DFT results

Crystal  Space group  Case  Method  Result
vesignieite BaH2Cu3V2O10  C2/m, monoclinic  +2% equibiaxial strain in (010)  PET-MAD-S 1.6 (machine-learned potential)  E_strained − E_unstrained 4.002 meV/atom; mean in-plane stress σ∥ (positive = tensile) 2.647 GPa
monoclinic InGa3Sb4  Pm, monoclinic  uniaxial [001] strain of -1.5%  PET-MAD-S 1.6 (machine-learned potential)  E_strained − E_unstrained 1.729 meV/atom; σ (uniaxial, tension positive) -1.162 GPa
rhombohedral Zn7S4Se3  R3m, rhombohedral  -2.4% equibiaxial strain in (0001)  MACE-MPA-0 (machine-learned potential)  E_strained − E_unstrained 10.91 meV/atom; mean in-plane stress σ∥ (positive = tensile) -3.481 GPa
tetragonal Fe2CoNi  P4/mmm, tetragonal  -1% equibiaxial strain in (001)  MACE-MPA-0 (machine-learned potential)  E_strained − E_unstrained 0.878 meV/atom; mean in-plane stress σ∥ (positive = tensile) -1.119 GPa
MoW3S2Se6  -  sheet, biaxially strained in plane by -3%  GFN1-xTB (tight binding)  E_strained − E_unstrained 22.04 meV/atom; mean normal membrane stress (tension positive) -4.031 N/m
trigonal C5Si7  P3m1, trigonal  strained +3.6% in shear between [1-100] and [0001]  Tersoff (force field)  E_strained − E_unstrained -92.71 meV/atom; stress in shear 4.059 GPa
rhombohedral YAl4N5  R-3m, rhombohedral  +2% equibiaxial strain in (10-10)  PET-MAD-S 1.6+D3(BJ) (machine-learned potential)  E_strained − E_unstrained 11.20 meV/atom; mean in-plane stress σ∥ (positive = tensile) 9.299 GPa
monoclinic Au10SnBi  C2, monoclinic  uniaxial [100] strain of +0.8%  MACE-MPA-0 (machine-learned potential)  E_strained − E_unstrained 0.102 meV/atom; σ (uniaxial, tension positive) 0.207 GPa